Simulation summary

| compound | symmetry | case | method | remark | result |
|---|---|---|---|---|---|
| ThNiSn | F-43m | - | r2SCAN's bands fitted to HSE06's (with spin-orbit coupling) | - | energy gap Eg of the band structure used, at the HSE06+SOC level 0.18 eV |
| tetragonal Mg4CuIn (310) | I422, No. 97 | - | r2SCAN | - | surface energy σ 0.74 J/m^2 |
| triclinic SrY2Si3O10 | P-1, No. 2 | - | HSE06 | - | calculated lowest direct bandgap 6.95 eV; calculated fundamental gap including spin–orbit effects 6.82 eV |
| orthorhombic NaZnSb2 (012) | Pmmn, No. 59 | - | r2SCAN+rVV10 | - | WF 4.57 eV |
| orthorhombic MgCd2S3 | Imm2, No. 44 | - | r2SCAN+rVV10 | - | shear modulus 17 GPa; elastic modulus 48 GPa |
| Sn2Te3 | R-3m | - | Boltzmann equation in the hybrid HSE06+D3 | relaxed again to a c axis 7% shorter than its try's | coherence (tunnelling) conductivity normalised to total κL at 300 K (HSE06 + BTE) 4.98 %; HSE06 mean relative line width of the phonon modes at 300 K from the Peierls-Boltzmann equation 1.80 % |
| rhombohedral Ca2Pd3Al (0001) | R-3m, No. 166 | - | r2SCAN | - | surface energy σ 1.19 J/m^2 |
| Th4ZnGa3 | Amm2 | gap: HSE06 | Meep, on r2SCAN | - | mask's best-focus shift between two pitches 8.7 nm; dense L/S contrast of the mask 93.2 % |
| monoclinic Cd2TeO5 | C2/c, No. 15 | - | PBE0 | - | ε_inf 3.91; min. optical phonon freq. (Γ point) 39 1/cm; highest optical phonon frequency for q → 0 including the nonanalytic term 787 1/cm |
| orthorhombic Mg5Cd6 (021) | Cmmm, No. 65 | - | r2SCAN | - | surface energy σ 0.63 J/m^2 |
| cubic ScHf6N8 | Fm-3m, No. 225 | - | phonons alone in PBEsol, at 300 K | - | electron MFP at 300 K 11.5 nm |
| LiAsTeO6 | P-31c | - | r2SCAN | - | volume 11.2 Å3/atom |